Simulation summary

| compound | space group | case | functional | remark | result |
|---|---|---|---|---|---|
| stannite CuZn$_2$GaS$_4$ | - | temperature: 300, grain: 20, mass of: S, mass: 79.0 | Boltzmann equation in r²SCAN, with S's mass set to 79 | - | off-diagonal share of the phonon thermal conductivity at 300 K from r2SCAN Boltzmann transport with one atomic species assigned a different mass 1.80 %; relative weight of four-phonon processes in the scattering of heat-conducting phonons at 300 K after changing the mass of one atomic species (r2SCAN Boltzmann transport) 10.7 %; mean free path above which phonons carry half of the heat at 300 K (Boltzmann transport equation, r²SCAN, altered mass for one element) 138.8 nm; κ$_L$ along a at 300 K (BTE, r2SCAN, one element's mass modified) 11.20 W/m·K; b-direction κ$_{ph}$ at 300 K from the Peierls–Boltzmann equation at the r²SCAN level, with one element assigned a different atomic mass 11.20 W/m·K; r²SCAN Boltzmann transport lattice thermal conductivity κ$_{lat}$ along c at 300 K with an artificial mass for one element 12.04 W/m·K |
| MoAlSi | I4mm | - | r²SCAN+rVV10 | - | ω$_p$,mid/ω$_p$,max (principal values) 1; planar-surface α$_s$ 54 %; luminous transmittance in daylight (10 nm film) 41 %; plasmonic quality factor −ε$_1$/ε$_2$ at 633 nm 0.00; reflectance R at λ = 633 nm 37 %; difference in reflectivity between polarization directions at a wavelength of 633 nm 11 points |
| La2Ti2O7 | Cmc21 | - | r²SCAN with the gap of HSE06, with independent particles | - | film extinction coefficient at 633 nm 0.00; thin-film refractive index (n) at λ = 633 nm 2.23 |
| BaSiP$_2$(201) slab | C2/c | - | DFT-r2SCAN | perhaps lowered by a distortion | surface energy σ 0.7 J m-2 |
| CuPN2 | I-42d | - | the Bethe-Salpeter equation (on r²SCAN's bands) | - | Bethe-Salpeter binding energy E$_b$ of the first singlet exciton 0.166 eV; energy separation from S$_1$ to the first bright excitonic state 94 meV; offset above S$_1$ of the lowest singlet exciton that is not optically dark 94 meV |
| LiMg$_3$Ga$_3$(001) slab | C2/m | - | DFT-r2SCAN | - | surface energy σ 0.6 J m-2 |
| GaAsO4 | P21/c | - | DFT-r2SCAN | - | total magnetic moment per atom 0.0 μ_B/atom |
| TlLaTe$_4$(001) slab | P4/nbm | - | r²SCAN+rVV10 | - | surface energy σ 0.3 J m-2 |
| In$_3$TeSe$_3$ | R$\bar{3}$ | - | r²SCAN+rVV10 | - | K$_0$ 32 GPa |
| Ta$_{11}$W$_5$ | Pm | - | r²SCAN+rVV10 | - | spectral bandwidth of optical hyperbolicity 0.00 eV; chroma C* 1; lightness index L* 76; color coordinate a* 0.00; b* value 1; plasma energy (minimum over polarisation directions) 7.17 eV |
| K6Ti2O7 | P21/c | (11-1) surface | DFT-r2SCAN | - | surface energy σ 0.5 J m-2 |
| RuTaO$_4$ | Cmmm | - | DFT-r2SCAN | - | ρ$_{calc}$ 8.47 g/cm3; ΔE vs. competing phases 114 meV/atom; cohesive energy 6.41 eV atom⁻¹; N(E$_F$) 0.28 per eV per atom |
| Zn2SnSiN4 | Pmn21 | - | DFT-HSE06 | - | calculated direct gap E$_g$^dir 2.56 eV |
| Lu$_3$Cu$_4$Si$_4$ | Immm | - | r²SCAN, for the best-conducting or the mean polarisation | above a zero of ε1 at 1.22 eV that is too damped to count | energy of the first plasmon for the polarisation of highest conductivity or averaged over polarisations 16.59 eV |
| MgMnGe$_2$O$_6$ | C2/c | - | Boltzmann equation in the hybrid HSE06 | - | wave-like tunneling fraction of κ$_L$ at 300 K from the Boltzmann transport equation with HSE06 7.22 %; average phonon broadening relative to mode frequency at 300 K from the BTE with the HSE06 hybrid functional 1.75 % |
| La3IrSn | Pnma | (011) surface | DFT-r2SCAN | - | WF 3.1 eV |
| D022 TiAl3 | I4/mmm | - | r²SCAN, for the best-conducting or the mean polarisation | above a zero of ε1 at 0.97 eV that is too damped to count | energy of the first plasmon for the polarisation of highest conductivity or averaged over polarisations 16.70 eV |
| LiMn$_2$(PO$_4$)(P$_2$O$_7$) | C2 | - | DFT-r2SCAN | the magnetic order is undecided | maximum atomic magnetic moment μ$_{max}$ 3.24 Bohr magnetons; volume magnetization μ$_{0M}$ 0.00 T; magnetic energy difference ΔE = E$_{other}$ − E$_{FM}$ (lowest-energy other order) 0.0 meV per magnetic atom |
| Rh3SnB | Pm-3m | - | DFT-r2SCAN | - | G-modulus 78 GPa; modulus of elasticity 209 GPa |
| Fe$_3$Rh(221) slab | P4/mmm | - | DFT-r2SCAN | - | surface energy σ 2.6 J m-2 |
| Li$_2$Fe$_3$WO$_8$ | C2 | - | r²SCAN+U | - | ΔE$_f$ -1.9 eV atom⁻¹ |
| Gd$_5$Te$_7$ | P$\bar{1}$ | - | DFT-r2SCAN | the magnetic order is undecided | total magnetic moment per atom 0.0 μ_B/atom |
| SmB3O6 | C2/c | - | DFT-r2SCAN | - | highest Γ-point phonon frequency without LO–TO splitting 1445 cm^-1; position of the strongest Raman peak between 120 and 400 cm⁻¹ 365 cm^-1; Raman scattering efficiency of the strongest peak in the 120–400 cm⁻¹ range 19.8 10⁻⁹ per cm and steradian; integrated intensity of the strongest Raman peak between 120 and 400 cm⁻¹ relative to the whole spectrum 14 %; total Raman scattering efficiency in the 120–400 cm⁻¹ range (excluding LO modes) 59.1 10⁻⁹ per cm and steradian |
| Al$_2$Si$_2$O$_7$ | C2/c | - | DFT-r2SCAN | without LO-TO splitting | highest phonon wavenumber at q = 0 (without LO–TO splitting) 1130 cm^-1 |